First-principles data

## Rb2KPaS4 in P2/m, monoclinic
hybrid DFT (HSE06) results
theoretical minimum direct band gap: 2.98 eV
theoretical Eg^SOC: 2.53 eV
theoretical lowest direct bandgap including spin-orbit interaction: 2.76 eV

## C20H22N4O6S2 in P-1, triclinic
r2SCAN+rVV10 results
shear modulus μ: 4.5 GPa
elastic modulus (E): 12.3 GPa
lateral contraction ratio ν: 0.36
density ρ: 1.50 g/cm3
modulus of hydrostatic compression: 12.6 GPa
elastic anisotropy index Aᵁ: 10